First-principles data

Task: estimate the r2SCAN+rVV10 result for an isolated Al atom adsorbed on the basal plane of single-layer 1T-ZrS2 (remark: this method missed its lab check on metal adatoms; may depend on the cell and k-mesh).
Answer: E_ad, free-atom reference (negative for exothermic adsorption) -2.708 eV

Q: What does HSE06 give for the Ta-H pair (Ta_Hf–H_i) in monoclinic hafnia in No. 14 (charge +1, spin 1/2, about C1 symmetry) (remark: this charge is never the stable one)?
A: The sum of H atomic spin populations is 0.02 electrons, the sum of Hf atomic spin populations is 0.05 electrons, the sum of O atomic spin populations is 0.24 electrons and the sum of Ta atomic spin populations is 0.69 electrons.

Q: What does HSE06+D3(BJ)//r2SCAN+rVV10 give for a single Sn adatom on monolayer WS2 (remark: the same calculation in r2SCAN+rVV10 missed its lab check on metal adatoms)?
A: The E_ad, free-atom reference (negative for exothermic adsorption) is -1.204 eV.

Q: What does HSE06 on r2SCAN+rVV10 geometries give for tetragonal (P42/nmc) HfO2 with Mg on 3.12% of the cation sites and Ta on 6.25% of the cation sites (stress-free, one quasi-random Hf29Ta2MgO64 cell) (remark: not checked against measurements)?
A: The calculated bandgap (counting any defect levels) is 5.6 eV.

Q: What does harmonic transition-state theory on r2SCAN+rVV10//rev-vdW-DF2 give for the reaction TaH2(NH2)Cp2* → TaH(NH2)Cp2* + H* on N-terminated ε-TaN(10-11) (remark: the same calculation in rev-vdW-DF2 missed its lab check on barriers; an adsorbate's ring lies on the surface, and has nearly left its metal; an H atom lies under the surface at this top, so a lower path may exist)?
A: The base-10 logarithm of the per-site reverse rate constant in s⁻¹ at 300 °C and unit coverages is -0.3.

Task: estimate the ωB97M-V//r2SCAN+rVV10 result for the reaction Al(OiPr)* + F* + iPrOH(g) → Al(OiPr)2* + HF(g) at a top Al atom (originally bonded to 6 F) on (01-12) surface of α-AlF3 at its hexacoordinate site (1.92 nm² cell) (remark: not checked against measurements; a state may be metastable).
Answer: ΔE of ligand uptake 0.44 eV

Task: estimate the r2SCAN+rVV10 result for hexagonal 4H-SiC(11-20), initially bare, with S adsorbed at 14.9 per nm² (1.07 nm² cell) (remark: a rebuilt layer, which a real surface needn't reach; from a provisional projection).
Answer: avg. S–Si ICOHP, added S bonded to 1 C and 1 Si -6.13 eV, mean S–Si BO from ICOBI for added S bound to 1 C and 1 Si 0.84, average S–C ICOHP of added S atoms bonded to 1 C and 1 Si -8.71 eV and mean ICOBI(S–C) bond order, added S bonded to 1 C and 1 Si 1.03

Task: estimate the PBEsol ΔSCF on HSE06 geometries result for an N atom (bonded to 1 Al at 1.88 Å and 3 Ga at 1.92 to 1.95 Å; 3.4 Å from the defect's centre; 3.9 Å into the Al0.25Ga0.75N from the interface at the metal face (0001) of Al0.25Ga0.75N) at a Ga dangling bond (backed by three N) with Si in place of the Ga (charge 0; 0.5 Å into the Al0.25Ga0.75N from the interface at the metal face (0001) of Al0.25Ga0.75N) in a stack of SiO2 on the polar faces of Al0.25Ga0.75N (remark: atoms' shifts narrowly missed their lab check; one small model of the interface).
Answer: N 1s binding energy shift referenced to the average in the interior of defect-free Al0.25Ga0.75N -0.08 eV, initial-state component of the N 1s binding-energy shift, referenced to the average peak position inside the pristine Al0.25Ga0.75N -0.17 eV and N 1s final-state shift vs. the average peak position in the interior of the pristine Al0.25Ga0.75N 0.09 eV

Q: What does PBEsol ΔSCF on r2SCAN+rVV10 geometries give for a Co atom (in C12H10Co2O6; bonded to 6 C and Co) of reacted dicobalt hexacarbonyl tert-butylacetylene (rearranged) on Mo(110) slab with a p(2×1) array of O adatoms in threefold-coordinated hollows (½ monolayer) (coverage 0.55 per nm²) (remark: not checked against measurements; other products may be lower; less sure for a transition metal in a compound)?
A: The core-level Co 2p3/2 binding-energy shift (relative to Co bonded to 5 C and Co in gaseous CCTBA, after adding the adsorbate-free surface's work function) is -1.17 eV.

Q: What does LAK on r2SCAN geometries give for an O atom (bonded to 2 In and 1 Ga; 3.82 Å from the defect) at interstitial H (charge -1; as a hydroxyl; nearest metals Ga at 2.5 Å, In at 2.7 Å, Ga at 2.7 Å, Ga at 2.9 Å and Ga at 2.9 Å) in amorphous indium gallium oxide with an atomic In:Ga ratio of 1:5 (remark: such values missed their lab check; a learned potential made the glass; metals trap two of the electrons, and in HSE06 such forms are almost never as stable as charge +1)?
A: The oxygen-17 quadrupolar coupling C_Q is 4.60 MHz.

Q: What does LAK on r2SCAN geometries give for an O atom (bonded to 3 In and 1 Zn; to 2 In and 2 Zn without the defect; 2.67 Å from the defect) at interstitial H (charge -1; as H on metal; nearest metals Zn at 1.6 Å, Zn at 2.2 Å, Zn at 2.7 Å, In at 2.8 Å and Zn at 3.0 Å) in amorphous indium zinc oxide with an atomic In:Zn ratio of 2:1 (remark: such values missed their lab check; a learned potential made the glass; usually not the lowest form at this charge; includes a lasting rearrangement of the glass)?
A: The oxygen-17 quadrupolar coupling C_Q is 2.54 MHz.

Task: estimate the LAK on r2SCAN geometries result for an O atom (bonded to 2 Ga and 1 Zn; 2.96 Å from the defect) at an O vacancy with one H 2.4 Å away (charge -1; as H on metal; the missing O was bonded to 1 Ga and 2 Zn; the metals nearest to the vacant site are Ga at 1.4 Å, Zn at 1.6 Å, Zn at 1.7 Å, Ga at 3.3 Å and Ga at 3.4 Å) in amorphous gallium zinc oxide with an atomic Ga:Zn ratio of 1:1 (remark: such values missed their lab check; a learned potential made the glass; metals trap two of the electrons).
Answer: oxygen-17 quadrupolar coupling C_Q 5.25 MHz

Task: estimate the r²SCAN result for diffusion of interstitial Cr in tantalum hemicarbide in No. 164.
Answer: net Bader charge of the Cr atom in the transition state -0.27 e, m_Cr at the TS 0 μB, relaxation volume at the saddle point 17.3 Å3, d_min(Cr-C) at the TS 2.04 Å and d_min(Cr-Ta) at the TS 2.06 Å

Task: estimate the r²SCAN result for Ti-for-Cu substitution at the Al-terminated θ-CuAl2(001)‖TiN(001) coincidence interface (one solute atom per 0.72 nm², matched at 1:4 surface cells, rotated by 0°, TiN strained by 0.3% and 0.3%) (remark: this method missed its lab check; an idealized interface, with no sites tried inside the TiN; may depend strongly on the coverage).
Answer: Rice-Wang ΔW_sep per solute, solute retained on the cleaved TiN surface (< 0 embrittling) 2.59 eV and change in work of separation per unit area, solute on the TiN fracture surface 0.58 J/m²

Q: What does transition-state theory on r2SCAN+rVV10 give for an isolated Sb atom adsorbed on the basal plane of single-layer 1T-PtS2 (remark: this method missed its lab check on barriers; a lower route may have been missed; assumes that the spin changes freely along the path; functionals disagree on its spin; the prefactor is assumed, and may be tenfold off; only a scale, as the barrier is under 3 kT)?
A: The adatom hop rate per path along the easy diffusion direction at 250 °C is 6e+11 s⁻¹ and the adatom hop rate per path along the easy diffusion direction at 400 °C is 1.5e+12 s⁻¹.

Q: What does HSE06 ΔSCF on r2SCAN+rVV10 geometries give for a surface Ge atom (bonded to 3 Ge, and to Cl of the adsorbate; 0.4 Å below the adsorbate-free surface's top heavy atom) beside reacted GeCl4 (split into Cl2Ge (on Ge) and 2 × Cl (on Ge)) on Ge(100)-p(2×2) (clean, buckled dimers) (coverage 0.78 per nm²) (remark: its lab check passed, but had no case like this; a 3p hole stands in for the 3d one; other products may be lower)?
A: The Ge 3d5/2 BE (vs. E_vac of the adsorbate-free surface, one-point calibration to experiment) is 34.07 eV and the XPS chemical shift of Ge 3d5/2 from the substrate component is 0.25 eV.

Q: What does transition-state theory with Eckart tunneling on PW6B95-D3(BJ)//ωB97X-D3(BJ) give for the gas-phase abstraction Rh(EtCp)(chd) + H → Rh(cyclo[CH2CHCHCHCHCH])(EtCp) + H2 (chd: 1,3-cyclohexadiene) (remark: not checked against measurements)?
A: The base-10 logarithm of the limiting high-pressure rate constant k_∞ in cm³ molecule⁻¹ s⁻¹ at 100 °C is -11.3, the base-10 logarithm of the limiting high-pressure rate constant k_∞ in cm³ molecule⁻¹ s⁻¹ at 200 °C is -11.1, the base-10 logarithm of the limiting high-pressure rate constant k_∞ in cm³ molecule⁻¹ s⁻¹ at 300 °C is -11.0 and the base-10 logarithm of the limiting high-pressure rate constant k_∞ in cm³ molecule⁻¹ s⁻¹ at 400 °C is -10.9.

Task: estimate the r²SCAN result for an In atom (bonded to 6 O at 2.11 to 2.28 Å) (the higher in coupling of 2 such) in In-Ga-Zn oxide (amorphous, 3:2:1 metal atomic ratio) (defect-free, quenched sample 5) (remark: such values missed their lab check, which had only other elements; a learned potential made the glass).
Answer: ¹¹⁵In C_Q 174 MHz and asymmetry η_Q of the quadrupole coupling tensor 0.68

Q: What does r2SCAN-D4//ωB97X-D3(BJ) give for gaseous FeCpEt(CO)2 (name: dicarbonyl(cyclopentadienyl)(ethyl)iron) (remark: not checked against measurements)?
A: The vertical ionization energy is 7.64 eV, the first adiabatic ionization energy is 7.37 eV and the first VDE of the corresponding monoanion is 0.97 eV.

Q: What does HSE06 on r2SCAN geometries give for an In atom (bonded to 6 O; 3.77 Å from the defect) at an O vacancy holding one H (charge +1; as H on metal; the missing O was bonded to 4 In; nearest metals In at 2.1 Å, In at 2.2 Å, In at 2.4 Å, In at 2.7 Å and Zn at 3.0 Å) in In-Ga-Zn oxide (amorphous, 2:1:3 metal atomic ratio) (remark: such values missed their lab check, which had only other elements; a learned potential made the glass; the sign means little, as η is near 1)?
A: The ¹¹⁵In C_Q is 148 MHz.

Task: estimate the HSE06 on r2SCAN geometries result for an O atom (bonded to 2 In and 1 Zn at 1.90 to 2.14 Å) in In-Ga-Zn oxide (amorphous, 10:1:1 metal atomic ratio) (defect-free, quenched sample 5) (remark: such values missed their lab check; a learned potential made the glass).
Answer: oxygen-17 quadrupolar coupling C_Q -6.31 MHz

Q: What does r2SCAN+rVV10//rev-vdW-DF2 give for the surface reaction SiH3Cl* → SiH2Cl* + H* over CoSi(100) (Co/Si termination) at an iPr-dad coverage of 0.6 per nm² (1.56 nm² cell, iPr-dad: 1,4-diisopropyl-1,4-diazabutadiene) (remark: the same calculation in rev-vdW-DF2 missed its lab check on clean surfaces' barriers; it may split as it lands; the slab's lower magnetic state isn't used)?
A: The activation energy from the adsorbed reactant is 0.36 eV.

Task: estimate the r2SCAN+rVV10//rev-vdW-DF2 result for the reaction OH* → H* + O* on Al/Rh-terminated RhAl(110) precovered with 5.9 Al(CH3) per nm² (1.01 nm² cell) (remark: the same calculation in rev-vdW-DF2 missed its lab check on clean surfaces' barriers; the layer rearranges into a higher form than its reference, and a lower one may exist; only an estimate, as no saddle converged).
Answer: transition-state destabilization relative to the clean surface, both energies referenced to the gas (positive = less stable) 0.90 eV

Task: estimate the r²SCAN result for the Cu-Si pair (CuZn–SiZn) in wurtzite zinc(II) oxide (charge +1, C1 symmetry, local vibrational mode: the 6th highest of 6, mostly of atoms other than the defect's Si, in a phonon gap) (remark: its lab check passed, but had no case like this).
Answer: harmonic vibrational frequency 291 cm^-1 and harmonic LVM frequency ω with ³⁰Si instead of ²⁸Si as the defect Si atom 290 cm^-1